r²SCAN+rVV10 run on bare Si0.5Ge0.5(100), with buckled dimers (p(2×2)), N atom (in N2, which has no bond to the surface; bonded to N; one of 2 alike) of reacted N2O (split into N2 (with no bond to the surface) and O (on Si)), coverage 0.82 per nm² (remark: one random arrangement of the alloy; other products may be lower) finished: N–N bond length = 1.09 Å, height relative to the topmost heavy atom of the surface before adsorption = 2.2 Å